[r2SCAN] Ruddlesden-Popper SrLa2Al2O7 (I4/mmm): density ρ = 6.09 g/cm^3, energy above the lowest-energy combination of other phases = 5 meV per atom, E_coh per atom = 6.57 eV/atom
[r2SCAN+rVV10] GaOF (Pmmn, No. 59): density ρ = 5.45 g/cm^3, energy above the lowest-energy combination of other phases = 62 meV per atom, E_coh per atom = 4.65 eV/atom
[r2SCAN+rVV10] PtI2 (Im-3m, No. 229), spin-paired calculation: density ρ = 6.86 g/cm^3, E_coh per atom = 3.06 eV/atom [observed: PtI2 (P21/c): density = 7.65 g/cm³; PtI2 (phase not stated): cohesive energy = 2.87 eV per atom (heats of formation)]
[r2SCAN+rVV10] Sc5Bi4Te (I4/m): density ρ = 7.46 g/cm^3, energy above the lowest-energy combination of other phases = 4 meV per atom, E_coh per atom = 4.34 eV/atom, DOS(EF) = 0.29 per eV per atom
[r2SCAN+rVV10] CsTa4Te8 (P-6m2, No. 187): density ρ = 6.67 g/cm^3, energy above the lowest-energy combination of other phases = 32 meV per atom, E_coh per atom = 4.69 eV/atom, DOS(EF) = 0.39 per eV per atom
[r2SCAN+U] CoAsO4 (P3_121, No. 152): density ρ = 3.81 g/cm^3, energy above the lowest-energy combination of other phases = 102 meV per atom
[r2SCAN] Cs3Mo2N5 (I4_1, No. 80): density ρ = 4.77 g/cm^3, energy above the lowest-energy combination of other phases = 27 meV per atom, E_coh per atom = 4.28 eV/atom
[r2SCAN] Y8Rh3Pd21 (P4mm, No. 99): density ρ = 9.91 g/cm^3, energy above the lowest-energy combination of other phases = 18 meV per atom, E_coh per atom = 5.06 eV/atom, DOS(EF) = 0.39 per eV per atom